When Co$_{4}$Ag$_{3}$Pd (R$\bar{3}$m) is calculated with EAM (force field), the elastic stiffness coefficient c$_{44}$ is 48.67 GPa, the maximum zone-centre phonon frequency ω$_{max}$ of the modelled cell is 257.8 cm^-1, the Poisson's ratio (Voigt–Reuss–Hill average) is 0.352, the polycrystalline longitudinal elastic wave velocity v$_{l}$ is 4.922 km/s, the S-wave velocity of the polycrystalline material is 2.349 km/s and the θ$_{D}$ from elastic constants is 326.5 K.
When Ga$_{5}$P$_{3}$As$_{2}$ (R3m) is calculated with MACE-MPA-0 (machine-learned potential), the elastic stiffness coefficient c$_{44}$ is 36.15 GPa, the Poisson's ratio (Voigt–Reuss–Hill average) is 0.274, the Vickers hardness predicted by an empirical model is 6.071 GPa, the polycrystalline longitudinal elastic wave velocity v$_{l}$ is 5.375 km/s, the S-wave velocity of the polycrystalline material is 2.998 km/s and the θ$_{D}$ from elastic constants is 354.9 K.
When ScGaO$_{3}$ (R32) is calculated with PBEsol, the elastic stiffness coefficient c$_{44}$ is 78.25 GPa, the maximum zone-centre phonon frequency ω$_{max}$ of the modelled cell is 646.1 cm^-1, the Poisson's ratio (Voigt–Reuss–Hill average) is 0.316, the polycrystalline longitudinal elastic wave velocity v$_{l}$ is 7.844 km/s, the S-wave velocity of the polycrystalline material is 4.065 km/s and the θ$_{D}$ from elastic constants is 616.0 K.
We ran PET-OMat-S (machine-learned potential) on MnFe5 (P-3m1) and found that its elastic stiffness coefficient c$_{44}$ is 73.05 GPa and its Poisson's ratio (Voigt–Reuss–Hill average) is 0.262.
When NiCuSi (F$\bar{4}$3m) is calculated with PBEsol, the elastic stiffness coefficient c$_{44}$ is 20.14 GPa, the Poisson's ratio (Voigt–Reuss–Hill average) is 0.441, the polycrystalline longitudinal elastic wave velocity v$_{l}$ is 5.375 km/s, the S-wave velocity of the polycrystalline material is 1.745 km/s and the θ$_{D}$ from elastic constants is 252.1 K.
In the lab, Sn3N4 (γ, spinel, Fd-3m) shows a Vickers hardness of 11 GPa. When beta-Sn$_{3}$N$_{4}$ is calculated with PET-MAD-S 1.6 (machine-learned potential), the elastic stiffness coefficient c$_{44}$ is 30.80 GPa, the Poisson's ratio (Voigt–Reuss–Hill average) is 0.367, the Vickers hardness predicted by an empirical model is 5.097 GPa, the polycrystalline longitudinal elastic wave velocity v$_{l}$ is 5.242 km/s, the S-wave velocity of the polycrystalline material is 2.405 km/s and the θ$_{D}$ from elastic constants is 315.3 K.
When In$_{4}$AlAs$_{4}$Sb (I$\bar{4}$) is calculated with PET-OMAD-S (machine-learned potential), the elastic stiffness coefficient c$_{44}$ is 33.51 GPa and the maximum zone-centre phonon frequency ω$_{max}$ of the modelled cell is 318.7 cm^-1.
When CoCu (P-6m2) is calculated with MEAM (force field), the elastic stiffness coefficient c$_{44}$ is 52.08 GPa, the Poisson's ratio (Voigt–Reuss–Hill average) is 0.354, the polycrystalline longitudinal elastic wave velocity v$_{l}$ is 5.673 km/s, the S-wave velocity of the polycrystalline material is 2.695 km/s and the θ$_{D}$ from elastic constants is 398.6 K.
When PbCdSSe (P3m1) is calculated with PET-MAD-S 1.6 (machine-learned potential), the elastic stiffness coefficient c$_{44}$ is 21.05 GPa, the Poisson's ratio (Voigt–Reuss–Hill average) is 0.337, the polycrystalline longitudinal elastic wave velocity v$_{l}$ is 3.525 km/s, the S-wave velocity of the polycrystalline material is 1.747 km/s and the θ$_{D}$ from elastic constants is 199.9 K.
We ran MACE-MPA-0 (machine-learned potential) on Zr$_{2}$SnGeO$_{8}$ (I$\bar{4}$2m) and found that its elastic stiffness coefficient c$_{44}$ is 40.87 GPa, its maximum zone-centre phonon frequency ω$_{max}$ of the modelled cell is 700.0 cm^-1, its Poisson's ratio (Voigt–Reuss–Hill average) is 0.353, its polycrystalline longitudinal elastic wave velocity v$_{l}$ is 6.910 km/s, its S-wave velocity of the polycrystalline material is 3.289 km/s and its θ$_{D}$ from elastic constants is 491.3 K.
When MoSeTe (R3m) is calculated with PET-OMAD-S+D3(BJ) (machine-learned potential), the elastic stiffness coefficient c$_{44}$ is 25.69 GPa and the Poisson's ratio (Voigt–Reuss–Hill average) is 0.255.
We ran SevenNet-0+D3(BJ) (machine-learned potential) on WMoS2Se2 (P-6m2) and found that its elastic stiffness coefficient c$_{44}$ is 9.64 GPa and its Poisson's ratio (Voigt–Reuss–Hill average) is 0.332.
When Cd$_{2}$SeTe (P3m1) is calculated with Stillinger-Weber (force field), the elastic stiffness coefficient c$_{44}$ is 22.52 GPa, the Poisson's ratio (Voigt–Reuss–Hill average) is 0.281, the polycrystalline longitudinal elastic wave velocity v$_{l}$ is 3.701 km/s, the S-wave velocity of the polycrystalline material is 2.042 km/s and the θ$_{D}$ from elastic constants is 216.3 K.
We ran MACE-MPA-0 (machine-learned potential) on NaTiNBr (R3m) and found that its elastic stiffness coefficient c$_{44}$ is 26.42 GPa.
We ran MACE-MPA-0 (machine-learned potential) on TaMoC$_{2}$ (P$\bar{6}$m2) and found that its elastic stiffness coefficient c$_{44}$ is 65.81 GPa, its Poisson's ratio (Voigt–Reuss–Hill average) is 0.358, its polycrystalline longitudinal elastic wave velocity v$_{l}$ is 6.700 km/s, its S-wave velocity of the polycrystalline material is 3.147 km/s and its θ$_{D}$ from elastic constants is 474.9 K.
We ran PET-MAD-S 1.6 (machine-learned potential) on Ga$_{5}$AlN$_{4}$P$_{2}$ (P3m1) and found that its elastic stiffness coefficient c$_{44}$ is 66.44 GPa, its Poisson's ratio (Voigt–Reuss–Hill average) is 0.277 and its Vickers hardness predicted by an empirical model is 10.94 GPa.
We ran PET-MAD-S 1.6 (machine-learned potential) on Hg$_{2}$AsI (R3m) and found that its elastic stiffness coefficient c$_{44}$ is 2.86 GPa.
When TiRe2 (P63/mmc) is calculated with PET-OMat-S (machine-learned potential), the elastic stiffness coefficient c$_{44}$ is 32.57 GPa, the maximum zone-centre phonon frequency ω$_{max}$ of the modelled cell is 274.9 cm^-1, the Poisson's ratio (Voigt–Reuss–Hill average) is 0.407, the polycrystalline longitudinal elastic wave velocity v$_{l}$ is 4.806 km/s, the S-wave velocity of the polycrystalline material is 1.903 km/s and the θ$_{D}$ from elastic constants is 252.7 K.
When RbLuOS (R3m) is calculated with MACE-MPA-0 (machine-learned potential), the elastic stiffness coefficient c$_{44}$ is 28.59 GPa.
We ran MACE-MPA-0 (machine-learned potential) on W$_{4}$Mo$_{3}$N$_{7}$ (P$\bar{6}$m2) and found that its elastic stiffness coefficient c$_{44}$ is 189.5 GPa and its Poisson's ratio (Voigt–Reuss–Hill average) is 0.301.
When Ti3Pt3Ge2Si (P3m1) is calculated with PET-OMat-S (machine-learned potential), the elastic stiffness coefficient c$_{44}$ is 52.63 GPa.
We ran PET-OMat-S (machine-learned potential) on HfZr$_{2}$CN$_{2}$ (P3m1) and found that its elastic stiffness coefficient c$_{44}$ is 158.4 GPa and its Poisson's ratio (Voigt–Reuss–Hill average) is 0.241.
When Hf3Zr2N5 (R-3m) is calculated with PET-OMat-S (machine-learned potential), the elastic stiffness coefficient c$_{44}$ is 166.9 GPa and the Poisson's ratio (Voigt–Reuss–Hill average) is 0.266.
We ran MACE-MPA-0 (machine-learned potential) on FePdNi$_{2}$ (I4/mmm) and found that its elastic stiffness coefficient c$_{44}$ is 116.1 GPa, its Poisson's ratio (Voigt–Reuss–Hill average) is 0.311, its polycrystalline longitudinal elastic wave velocity v$_{l}$ is 5.582 km/s, its S-wave velocity of the polycrystalline material is 2.921 km/s and its θ$_{D}$ from elastic constants is 420.1 K.
When FeCoNi (Fm-3m) is measured, the Poisson's ratio is 0.35 (polycrystal). We ran PET-OMat-S (machine-learned potential) on FeCoNi (I4mm) and found that its elastic stiffness coefficient c$_{44}$ is 84.08 GPa, its Poisson's ratio (Voigt–Reuss–Hill average) is 0.351, its polycrystalline longitudinal elastic wave velocity v$_{l}$ is 5.348 km/s, its S-wave velocity of the polycrystalline material is 2.566 km/s and its θ$_{D}$ from elastic constants is 384.8 K.
When TaPO5 (P4/nmm) is calculated with MACE-MPA-0 (machine-learned potential), the elastic stiffness coefficient c$_{44}$ is 51.59 GPa, the Poisson's ratio (Voigt–Reuss–Hill average) is 0.262, the polycrystalline longitudinal elastic wave velocity v$_{l}$ is 6.135 km/s, the S-wave velocity of the polycrystalline material is 3.485 km/s and the θ$_{D}$ from elastic constants is 500.5 K.
When Si3C2Ge (P3m1) is calculated with MACE-MPA-0 (machine-learned potential), the elastic stiffness coefficient c$_{44}$ is 45.63 GPa.
We ran PET-OMAD-S (machine-learned potential) on PtCoOSe (R3m) and found that its elastic stiffness coefficient c$_{44}$ is 6.13 GPa and its Poisson's ratio (Voigt–Reuss–Hill average) is 0.417.
When IrCo$_{2}$Pt$_{3}$ (P$\bar{3}$m1) is calculated with MACE-MPA-0 (machine-learned potential), the elastic stiffness coefficient c$_{44}$ is 101.2 GPa and the Poisson's ratio (Voigt–Reuss–Hill average) is 0.312.
We ran MACE-MPA-0 (machine-learned potential) on In$_{2}$PSb (P3m1) and found that its elastic stiffness coefficient c$_{44}$ is 17.93 GPa, its Poisson's ratio (Voigt–Reuss–Hill average) is 0.326, its Vickers hardness predicted by an empirical model is 2.958 GPa, its polycrystalline longitudinal elastic wave velocity v$_{l}$ is 3.862 km/s, its S-wave velocity of the polycrystalline material is 1.961 km/s and its θ$_{D}$ from elastic constants is 207.9 K.
When Li$_{2}$MgSnGe$_{2}$ (R3m) is calculated with PET-MAD-S 1.6 (machine-learned potential), the elastic stiffness coefficient c$_{44}$ is 29.63 GPa.
We ran PET-MAD-S 1.6 (machine-learned potential) on Zn2AsI (P3m1) and found that its elastic stiffness coefficient c$_{44}$ is 8.57 GPa.